α-cristobalite SiO2(101) slab with single (Q3) silanols at a coverage of 4.9 nm⁻², surface O atom (bonded to H and Si, and to Hf of the adsorbate; level with the adsorbate-free surface's top heavy atom) beside the adsorbed product of the step Hf-O-H* + SiH(NMe2)3 → Hf-O-SiH(NMe2)2* + HNMe2 (earlier: HfCl4 binds at O-H and loses Cl as HCl, then H2O replaces the grafted group's Cl with OH, releasing HCl (three times)), coverage 0.61 per nm²
functional: HSE06 ΔSCF on r2SCAN+rVV10 geometries
remark: its lab check passed, but had no case like this; the product may have lower forms
O 1s BE (vs. E_vac of the adsorbate-free surface, one-point calibration to experiment): 539.50 eV
oxygen 1s core-electron binding energy shift (ΔCEBE) from the same level in the substrate: 1.55 eV